Simulation summary

r2SCAN predicts that GdNi₄P₂(100) surface (P4₂/mnm) (Ni-terminated, with Ni and P beneath) has a WF of 4.78 eV.
r2SCAN+rVV10 gives a neutral Ag-site vacancy (V_Ag) in AgCr₂Te₄ (Fd3̄m) (in the silver-rich limit) a formation energy without structural relaxation of 0.79 eV and a change in net magnetisation of -0.4 μ_B.
r2SCAN with HSE06 band edges predicts that a Ga-site vacancy (V_Ga) in Ga₂SiSe (I4̄2d) (at the chemical potential limit most favorable to the defect) has a midgap formation energy of 1.84 eV.
HSE06 predicts that Cu₆SnWSe₈(110) surface (F4̄3m) (terminated by a half layer of Cu₄Se₄, with Cu₂SnWSe₄ beneath, from the bulk band edges) has an E_vac − E_CBM of 4.37 eV.